DFT results

With PBE+U, we obtain for TiSiO4 (space group Cmmm) an effective mass of electrons of 0.88 m_e.
With GGA-PBEsol, we obtain for Ba2Zr6BCl17 (space group I4/m) (+2.4% biaxial strain parallel to (110), zero out-of-plane strain) an effective mass of electrons of 1.62 m_e.
Calculations on SrAg4CaO4 (space group C2) with r2SCAN+rVV10 yield an effective mass of electrons of 0.95 m_e.
Calculations on Mo4SSe7 (space group P3m1) with GFN1-xTB (tight binding) yield an effective mass of electrons of 0.79 m_e.
Calculations on γ-TeO2 (+0.8% [100] uniaxial strain) with GGA-PBE yield an effective mass of electrons of 0.72 m_e.
With GGA-PBEsol, we obtain for Li2Sr2CTe (space group Pmn21) (uniaxial strain ∥ [100]: +1.6%, transverse dimensions constant) an effective mass of electrons of 0.19 m_e.
Calculations on CdGaAlSe4 (space group I-4) with r2SCAN+D4 yield an effective mass of electrons of 0.19 m_e.
With vdW-DF-cx, we obtain for InB2N3 (space group Fmm2) an effective mass of electrons of 0.40 m_e.
In experiments on unstrained BaTiO3 (phase not stated), the electron mass is 10 m_e (smallest effective mass, slightly oxygen-deficient). With LDA, we obtain for cubic BaTiO3 (space group Pm-3m) (sheared by +5.4% between the [110] and [001] axes) an effective mass of electrons of 0.52 m_e.
Calculations on SrAl2TiO6 (space group R32) (under 6 GPa) with GLLB-SC (remark: doubtful) yield an effective mass of electrons of 3.30 m_e.
Calculations on HfZrSnS6 (space group P3m1) (+2% isotropic strain within the (0001) plane) with LDA yield an effective mass of electrons of 0.55 m_e.
With LDA, we obtain for Sr2TiSnO6 (space group P4mm) (+0.75% isotropic strain within the (001) plane) (remark: doubtful) an effective mass of electrons of 2.90 m_e.
Calculations on erniggliite (Tl2As2SnS6) (+2.4% isotropic strain within the (0001) plane) with r²SCAN yield an effective mass of electrons of 0.41 m_e.
Calculations on MgZn2Te3 (space group Imm2) (+2% isotropic strain within the (001) plane) with GGA-PBE yield an effective mass of electrons of 0.11 m_e.
Calculations on Sr2HfTiO6 (space group Pmm2) (sheared by +3% between the [010] and [100] axes) with SCAN yield an effective mass of electrons of 1.56 m_e.
With r²SCAN, we obtain for tetragonal PbTiO3 (space group P4mm) (at 16 GPa) (remark: doubtful) an effective mass of electrons of 0.71 m_e.
With r²SCAN, we obtain for Ga7As3Sb4 (space group Cm) (remark: doubtful: the gap is so narrow that the bands may be inverted) an effective mass of electrons of 0.03 m_e.
With LDA, we obtain for ordered Sc0.8In0.2N (space group Immm) an effective mass of electrons of 0.29 m_e.
Calculations on ordered Mo0.5W0.5Te2 (space group C2/m) (+2.4% [010] uniaxial strain) with rev-vdW-DF2 (remark: doubtful) yield an effective mass of electrons of 0.52 m_e.
With GGA-PBEsol, we obtain for CsRbAu2O4 (space group Amm2) an effective mass of electrons of 1.69 m_e.
Calculations on InAl2NP2 (space group I-4m2) with r²SCAN yield an effective mass of electrons of 0.12 m_e.
With GGA-PBEsol, we obtain for CaBPF10 (space group P-62m) an effective mass of electrons of 0.75 m_e.
Calculations on Ba3ZrTi2O9 (space group Pmm2) (under 1.5 GPa) with r2SCAN+rVV10 yield an effective mass of electrons of 0.81 m_e.
With GFN1-xTB (tight binding), we obtain for ordered W0.75Mo0.25S2 (space group Imm2) (-3% biaxial strain parallel to (010), zero out-of-plane strain) (remark: doubtful) an effective mass of electrons of 0.83 m_e.